First-principles data

crystal, symmetry, theory, mean distance from Pb to its 6 nearest neighbours [Å]
HfPbO₃, C2/m, DFT-HSE06, 2.628